First-principles data

| formula | system | theory | remark | core-level Zn 2p binding-energy shift (relative to its element's mean in the defect-free film) [eV] |
|---|---|---|---|---|
| a-InGaZnO4 (low density, 5.53 g/cc) | Zn atom (neighbours O at 1.84, 1.95, 2.06 and 2.15 Å; nearest metal Zn at 2.70 Å), defect-free, melt-quenched sample 3 | LAK ΔSCF on r2SCAN geometries | not checked against measurements; a learned potential made the glass | 0.15 |
| amorphous Ga-Zn oxide (Ga:Zn = 1:5) | Zn atom (neighbours O at 1.96, 2.03, 2.04 and 2.07 Å; nearest metal Zn at 3.05 Å; 2.4 Å from the defect) at interstitial H (charge +1; as a hydroxyl; nearest metals Zn at 2.4 Å, Zn at 2.4 Å, Zn at 2.6 Å, Zn at 2.8 Å and Zn at 2.8 Å) | r2SCAN ΔSCF | not checked against measurements; a learned potential made the glass; includes a lasting rearrangement of the glass; without the cell's charged background, about 0.2 eV higher per unit of positive charge | 0.65 |
| a-In-Zn-O (cation ratio In:Zn = 1:3) | Zn atom (with a share of the trapped electrons; neighbours O at 1.98, 2.06 and 2.15 Å; nearest metal Zn at 2.44 Å; 1.75 Å from the defect) at an O vacancy holding one H (charge -1; as H on metal; the missing O was bonded to 4 Zn; nearest metals Zn at 1.3 Å, Zn at 1.7 Å, Zn at 1.7 Å, Zn at 2.8 Å and In at 3.3 Å) | r2SCAN ΔSCF | not checked against measurements; a learned potential made the glass; it may ionize in a larger cell; metals trap two of the electrons, and in HSE06 such forms are almost never as stable as charge +1; includes a lasting rearrangement of the glass; without the cell's charged background, about 0.2 eV higher per unit of positive charge | -0.31 |